[r2SCAN] CrNiPt3 (space group #63): average volume per atom = 14 Å3/atom
[r²SCAN+rVV10] SrAgTeI (space group #166): average volume per atom = 35 Å3/atom